{"formula": "Nd2Ti3O9", "sg": "P-3c1, trigonal", "xc": "DFT (r2SCAN)", "K0 [GPa]": 188}